DFT results

- MgYRh2SnSi in C2/m: optB88-vdW density of states within about 0.4 eV of the Fermi level 0.481 states/eV per atom
- Zr₂TaVNb₁₂ in Imm2, orthorhombic: MACE-MPA-0 (machine-learned potential) shear modulus (Hill average) 13.86 GPa, Young's modulus (Hill average) 40.29 GPa, highest zone-centre vibration of the computed cell 190.7 cm⁻¹, energy of mixing from ZrTaNb6 and ZrVNb6 in the Amm2 structure -0.995 meV/atom, Poisson's ratio (Hill average) 0.454, longitudinal speed of sound in a polycrystal 4.361 km/s
- RbCuTe₃ (001) surface in C2/c, monoclinic, film 7.7 angstroms in thickness: optB88-vdW calculated smallest direct gap 0.296 eV
- Y₃IrAl₃SnGe in P3, trigonal, neutral Ge on the Al site (GeAl), 27-atom host supercell: DFT-HSE06 density of states within about 0.4 eV of the Fermi level 0.265 states/eV per atom
- Cu2CdSiTe4 in Aem2: r2SCAN+SOC calculated band gap 0.00 eV
- Ta₂SnTe₆ in C2/m, monoclinic: PET-OMAD-S (machine-learned potential) (remark: doubtful: it includes the strain energy of another functional's geometry) formation energy -0.27 eV/atom
- Co₃Al₂B₂ in Cmmm, orthorhombic: BEEF-vdW calculated band gap 0.00 eV
- Mn₂Ga₂Se₅, Si-on-Ga substitution (SiGa) in a sheet, dopant: Si, 12.5%: DFT-PBEsol (remark: not the ground state) density of states within about 0.4 eV of the Fermi level 0.362 states/eV per atom, spin polarisation near the Fermi level -12.65 %, net spin moment of the cell 36.31 μB, largest spin moment on one atom 4.117 μB
- ordered Hf₀.₂₅Zr₀.₇₅Se₁.₅Te₀.₅ in P3m1, trigonal, S-on-Se substitution (SSe) (site 2 of 6), 1 in every 24 substituted: optB88-vdW density of states within about 0.4 eV of the Fermi level 0.194 states/eV per atom
- Y₃Sc₂In₂N₇ in R3m, rhombohedral, Ti-on-Y substitution (TiY) (site 1 of 3), 1 in every 9 substituted: DFT-HSE06 calculated widest gap near the Fermi level 1.530 eV, calculated gap between filled and empty levels 0.000 eV
- W₂Ru₃Ir₃ in Pm, monoclinic, Pd-on-Ir substitution (PdIr) (site 3 of 3), 1 in every 12 substituted: r2SCAN+SOC (remark: doubtful: it includes the strain energy of another functional's geometry) substitution energy 0.82 eV
- NiTe in R3m, rhombohedral: PBEsol+DMFT largest lasting moment of a d shell in the paramagnet 0.088 μB, largest instantaneous moment of a d shell 0.989 μB, mass enhancement of the quasiparticles 1.297
- In₅Sn (10-10) surface in R32, rhombohedral, film 8.2 angstroms in thickness: DFT (LDA) work function 3.93 eV
- ZrInTe in P4/nmm, tetragonal, Se-on-Te substitution (SeTe), 1 in every 8 substituted: DFT-r2SCAN density of states within about 0.4 eV of the Fermi level 0.522 states/eV per atom
- La2FeAlO6 in I4/m, neutral Al vacancy, 40-atom cell, from the pure elements: OFR2 (remark: not the ground state; doubtful: it includes the strain energy of another functional's geometry) formation energy 6.27 eV
- CuInTe2 in Pmn21, neutral Cu-on-Te antisite (next to 3 Cu and 1 In), 32-atom cell, from the pure elements: r2SCAN+D4+SOC (remark: doubtful: it includes the strain energy of another functional's geometry) formation energy 2.19 eV